Simulation summary

| Formula | Space group | System | Functional | Remark | Density of states within about 0.4 eV of the Fermi level [states/eV per atom] | Spin polarisation near the Fermi level [%] | Net spin moment of the cell [μB] | Largest spin moment on one atom [μB] |
|---|---|---|---|---|---|---|---|---|
| intermetallic Fe2Ni | I4/mmm | Cr_Fe center, 5.56% Cr-doped, under -2% (001) epitaxial strain | GGA-PBE | doubtful | 0.863 | -17.76 | 43.47 | 2.470 |